Calculated properties

Within PET-OMat-S+D3(BJ) (machine-learned potential), BiSbSeTe2 (R3m) is found to have a bulk modulus B of 44 GPa. Na2Li2Ta3NbO12 (R3) was studied in MACE-MPA-0 (machine-learned potential), where its bulk modulus B equals 97 GPa. ordered BeBr0.5Cl1.5 (Cm) was studied in rev-vdW-DF2, where its bulk modulus B equals 13 GPa. Within PET-OMAD-S (machine-learned potential), 3C-silicon carbide (F-43m) is found to have a bulk modulus B of 213 GPa. Experiment gives SiC (F-43m) a bulk modulus of 225 GPa (β (3C), 298 K, from elastic constants). Zr2NbC2N (P-3m1) was studied in PBEsol, where its bulk modulus B equals 271 GPa. Within MACE-MPA-0 (machine-learned potential), HfTiS4 (Pc) is found to have a bulk modulus B of 67 GPa. Within PBE, Pr2TiAlO6 (R-3) is found to have a bulk modulus B of 153 GPa. Nb5CN4 (I4/m) was studied in PBEsol, where its bulk modulus B equals 326 GPa.